SnSiO3 [P2/c]; r²SCAN+rVV10; G-modulus 36 GPa; elastic modulus (E) 87 GPa
Mg2ZnSe2S [Cmc21]; a fit to the RPA's screening (on r²SCAN's bands); inverse screening radius 1.18 Å⁻¹
ordered As2Te1.5S1.5 [P21/m]; r²SCAN+rVV10; formation energy per atom -0.02 eV atom⁻¹
Ti5O [C2/c]; r²SCAN; superconducting gap variation over the Fermi surface (r2SCAN) 93 %; clean-limit coherence length (r2SCAN) 183 nm; clean-limit London penetration depth (r2SCAN) 120 nm; twice the first moment of the Eliashberg function α²F(ω) in r2SCAN 271 meV²; logarithmic moment ω_log of the Eliashberg spectral function at the r2SCAN level 18.0 meV